Calculated properties

HSE06@PBE predicts that LuF3 in P-3m1 (at 8 GPa) has a calculated E_gap of 10.07 eV.
MACE-MPA-0 (machine-learned potential) gives WTaIrPt in Pmm2 a V/N of 15.7 Å3/atom.
MACE-MPA-0 (machine-learned potential) predicts that CrMoN2 in Pmm2, orthorhombic has a G_Hill of 164.0 GPa and a polycrystalline Young's modulus (Hill) of 424.8 GPa.
SevenNet-l3i5 (machine-learned potential) gives ordered CuGa0.5Al0.5O2 in P-3m1, trigonal (+1.2% biaxial strain in the (0001) plane) an elastic strain energy of 2.600 meV atom⁻¹ and a mean in-plane stress σ_∥ (positive = tensile) of 3.162 GPa.
PBEsol predicts that Zr3Si3N8 in R-3m, rhombohedral has a lattice parameter along the a axis of 5.879 Å, a unit-cell parameter c of 15.18 Å, a density ρ of 5.153 g/cm^3 and a mean nearest-neighbour (NN) spacing of 1.972 Å.
EAM (force field) gives Fe5Co6Pt2Ni in P4mm, tetragonal a G_Hill of 71.30 GPa, a polycrystalline Young's modulus (Hill) of 191.9 GPa, a c11 of 245.2 GPa, a c12 of 193.8 GPa, a c13 of 184.4 GPa and a c33 of 248.3 GPa.
PBE gives bcc elemental sodium a c44 of 6.17 GPa and a polycrystalline Poisson's ratio ν (Hill average) of 0.347. In the lab, it shows a C44 of 4.2 GPa (300 K) and a Poisson's ratio of 0.342 (bcc).
AM05 predicts that β-stannous telluride has a polycrystalline longitudinal sound velocity of 3.609 km s⁻¹, a v_t (polycrystal) of 2.138 km s⁻¹ and an elastic Debye temperature θ_D of 223.8 K. In experiments on it, the longitudinal speed of sound is 3005 m/s, the transverse speed of sound is 1838 m/s and the Debye temperature is 132 K (cubic).